Ca6AgAuIn4 (I4/mmm, No. 139); PET-OMat-S (machine-learned potential) (remark: doubtful: it relaxed to a cell whose proportions differ from the given one's by over 8%); polycrystalline transverse sound velocity: 1.933 km s⁻¹; ΘD (elastic): 213.0 K
Nb6Pt3CuNi2 (C2/m, No. 12), at 20 GPa; LDA; density of states within about 0.4 eV of the Fermi energy: 0.624 states/eV per atom
Al2PAs (P3m1, No. 156), +1.2% biaxial strain in the (0001) plane; TASK; calculated minimum direct band gap: 3.172 eV
In2Al2NAs3 (P3m1); r2SCAN; density: 4.880 g cm⁻³; ⟨dNN⟩: 2.357 Å; unit cell dimension a: 3.961 Å; length of lattice vector c: 13.08 Å; As-site bond length averaged over the 4 nearest neighbours: 2.486 Å
Ta2AlC MAX phase (P6_3/mmc, No. 194), -3% biaxial strain in the (11-20) plane, other dimensions held; PBEsol; softest optical mode frequency at q = 0 (negative if unstable): 72.24 cm-1
Sr2CdO3 (P-3m1, No. 164), on the lattice of Ca2CdO3; r2SCAN; ⟨dNN⟩: 2.368 Å; Sr-site bond length averaged over the 6 nearest neighbours: 2.426 Å
MgLa2GaN (P4/mmm, No. 123); SevenNet-l3i5 (machine-learned potential); single-crystal elastic constant C44: 34.12 GPa; Hill-averaged Poisson ratio: 0.322; longitudinal sound velocity vl (polycrystalline): 4.337 km s⁻¹; polycrystalline transverse sound velocity: 2.220 km s⁻¹; ΘD (elastic): 260.8 K
Sr4Sc4In3Ga (I4mm, No. 107); r2SCAN; softest optical mode frequency at q = 0 (negative if unstable): 61.14 cm-1
AgAuSn8 (C222), +2% biaxial strain in the (100) plane; PET-OMat-S (machine-learned potential); volume per atom: 26.9 Å³/atom
YSF (Pnma, No. 62), on the lattice of LaSF; HSE06; calculated minimum direct band gap: 4.083 eV
NaLi3B2F10 (C2/m, No. 12), +1% biaxial strain in the (001) plane; WC; calculated energy band gap: 7.43 eV
CsNaHgS2 (I-4m2, No. 119); vdW-DF-C09; volume per atom: 26.5 Å³/atom
Cs2CaS2 (Ibam, No. 72); HSE06; calculated energy band gap: 3.44 eV
CaSiTeO6 (P-6c2, No. 188), +3% uniaxial strain along [0001]; r2SCAN; static εr: 9.1
CaVNiAs2 (I-4m2, No. 119), on the lattice of SrVNiAs2; r2SCAN; softest optical mode frequency at q = 0 (negative if unstable): 75.30 cm-1
AgAuS2 (C2/m, No. 12), +1% uniaxial strain along [100]; HSE06+D3(BJ); E_strain: 0.173 meV per atom; axial stress under uniaxial loading (tensile positive): 0.282 GPa